| Crystal | Symmetry | Case | Functional | Remark | Result |
|---|---|---|---|---|---|
| 4H-SiC | - | vacancy–hydrogen complex (Vac(Si)–Hᵢ), 4H polytype, charge -3, on the Si site with 4 C at 1.88 to 1.89 Å | r2SCAN meta-GGA | such values missed their lab check; the frozen core may make Si's shifts 10 to 20% too large | initial-state Si 2p core-level binding-energy shift relative to the perfect crystal, averaged over 3 atoms 2.7 Å from the defect center -1.11 eV; silicon 2p initial-state chemical shift in binding energy, referenced to the perfect lattice and averaged over the 3 atoms in the lower-valued of 2 distinct sets lying 3.1 Å from the centre of the defect -1.55 eV; mean Si 2p BE shift vs. defect-free bulk in the initial-state approximation (2 atoms 3.1 Å from the defect centre, higher-valued of 2 groups at this distance) -1.48 eV; initial-state Si 2p core-level binding-energy shift relative to the perfect crystal, averaged over 3 atoms 3.4 Å from the defect center -1.51 eV |
| diamond cubic Si | Fd-3m | S on Si's site next to interstitial O, charge 0 | r2SCAN meta-GGA | such values missed their lab check; one k-point can split like atoms by about 0.3 eV; the frozen core may make Si's shifts 10 to 20% too large | Si 2p XPS binding energy shift from the pristine host (initial-state approximation, one atom 1.9 Å away from the defect center) 0.97 eV; Si 2p XPS binding energy shift from the pristine host (initial-state approximation, one atom 2.5 Å away from the defect center) 0.67 eV; initial-state Si 2p core-level binding-energy shift relative to the perfect crystal, averaged over 2 atoms 2.6 Å from the defect center 0.61 eV; Si 2p XPS binding energy shift from the pristine host (initial-state approximation, one atom 3.4 Å away from the defect center) 0.04 eV; initial-state Si 2p core-level binding-energy shift relative to the perfect crystal, averaged over 2 atoms 3.7 Å from the defect center -0.17 eV; Si 2p XPS binding energy shift from the pristine host (initial-state approximation, one atom 3.8 Å away from the defect center) 0.19 eV |
| β-Si₃N₄ | - | aluminum–carbon complex (Al(Si)–C(Si)), charge -1 | r2SCAN meta-GGA | such values missed their lab check | initial-state Si 2p core-level binding-energy shift relative to the perfect crystal, averaged over 2 atoms 3.2 Å from the defect center -0.34 eV; initial-state Si 2p core-level binding-energy shift relative to the perfect crystal, averaged over 2 atoms 3.3 Å from the defect center -0.80 eV; initial-state Si 2p core-level binding-energy shift relative to the perfect crystal, averaged over 2 atoms 3.6 Å from the defect center -0.73 eV; Si 2p XPS binding energy shift from the pristine host (initial-state approximation, one atom 4.2 Å away from the defect center) -0.66 eV; initial-state Si 2p core-level binding-energy shift relative to the perfect crystal, averaged over 2 atoms 4.3 Å from the defect center -0.31 eV |
| quartz (SiO₂) | P3₂21, #154 | vacancy–hydrogen complex (Vac(O)–Hᵢ), charge +1 | r2SCAN meta-GGA | such values missed their lab check; the frozen core may make Si's shifts 10 to 20% too large | Si 2p XPS binding energy shift from the pristine host (initial-state approximation, one atom 1.9 Å away from the defect center) 1.85 eV; Si 2p XPS binding energy shift from the pristine host (initial-state approximation, one atom 2.6 Å away from the defect center) 0.05 eV; Si 2p XPS binding energy shift from the pristine host (initial-state approximation, one atom 3.1 Å away from the defect center) 0.93 eV; initial-state ΔEB(Si 2p), defective minus perfect crystal, for a single atom 3.4 Å from the defect centre (lower signed value of 2 site types there) 0.82 eV; Si 2p BE shift vs. defect-free bulk in the initial-state approximation (single atom 3.4 Å from the defect centre, higher-valued of 2 environments at this distance) 0.98 eV; initial-state Si 2p core-level binding-energy shift relative to the perfect crystal, averaged over 2 atoms 4.8 Å from the defect center 1.71 eV |